First-principles data

Rb₃MnCl₅ (space group I4/mcm) / r2SCAN+U+rVV10 / largest spin magnetic moment in an atom-centered sphere: 4.30 Bohr magnetons
La₄Co₂Cu (space group Cmcm) / r2SCAN / small-sphere absorption in water over the 400–700 nm range: 16 μm²/μm³ / small-sphere absorption in water over the 700–1350 nm range: 4.2 μm²/μm³
BaSn₂Bi₃ (space group Pmmn) / r2SCAN+rVV10 / small-sphere absorption in water over the 400–700 nm range: 11 μm²/μm³ / small-sphere absorption in water over the 700–1350 nm range: 3.7 μm²/μm³
Sr₂AgIn₃Sn₄ (space group P4̄m2) / r2SCAN / nearest-neighbour bond length d(In–Sn): 2.79 Å / nearest-neighbour bond length d(Ag–Sn): 2.91 Å / nearest-neighbour bond length d(Sr–Ag): 3.69 Å